- saddle point for acidic hydrolysis of the Sc-O bond in ScCl₂(H₂O)-OSc(OH)₂(H₂O), a cluster model of Sc₂O₃, by H₃O⁺ in water, 3 further explicit waters, etchant at 1 mol/L, hydrolysis; at this point: Sc-O breaks: B3LYP-D4/C-PCM Sc(central)–O(leaving) bond length 3.109 Å, modulus of the imaginary frequency ωi 80 1/cm
- gas-phase protolysis Sc(acac)3 + HCl → Sc(acac)2Cl + Hacac, Hacac: acetylacetone (enol), acac: acetylacetonate: ωB97X-D3(BJ) distance between the Sc and O atoms of the reacting bond in the first reactant 2.09 Å, first-reactant Mayer bond order for the Sc–O bond that undergoes reaction 0.92, Hirshfeld charge q_Sc in reactant 1 0.54 e, reacting H-Cl bond distance in reactant 2 1.28 Å, Mayer bond order (MBO) of the reactive H–Cl bond in the second reactant 0.99
- third intermediate in the aqueous cleavage of the Sc-O bond of Sc(OH)2(H2O)-OSi(OH)3 (a cluster model of a silicate of Sc) by HF2⁻, 3 further explicit waters, etchant at 1 mol/L, a path on which the metal first binds the new group; at this point: with the bond whole and a new group other than water on the metal: B3LYP-D4/C-PCM Sc(central)–O(leaving) bond length 2.267 Å